Calculated properties

hexagonal TaVC2 (tantalum vanadium carbide) (P-6m2)
functional: PBE
average DOS within approximately ±0.2 eV of the Fermi level: 0.572 states/eV per atom
Fermi-surface average of vF: 4.435 10⁵ m/s

Pb3SnSe4 (Cmmm)
functional: PBEsol
cell volume per atom: 27.9 Å^3/atom

ilmenite-type LiNbO3 (R-3), -2.25% biaxial strain in the (0001) plane, other dimensions held
functional: PET-OMAD-S (machine-learned potential)
ΔE vs. the undeformed cell: 11.25 meV per atom
mean biaxial stress (tension positive): -7.578 GPa

cubic Ti-W compound TiW (Pm-3m), -2.4% uniaxial strain along [111]
functional: PBE
remark: without LO-TO splitting
maximum zone-center phonon frequency (no LO-TO splitting): 247 1/cm